DFT results

Calculations on GaMg$_{2}$PN$_{4}$ (Pmn2$_{1}$) (at 600 K) with r2SCAN yield a 50% thermal conductivity accumulation frequency at 100 nm grain size of 122 cm-1 and a 90% thermal conductivity accumulation frequency at 100 nm grain size of 318 cm-1. With r2SCAN, we obtain for boron subarsenide (B$_{6}$As) (at 300 K) a 50% thermal conductivity accumulation frequency at 100 nm grain size of 203 cm-1 and a 90% thermal conductivity accumulation frequency at 100 nm grain size of 423 cm-1.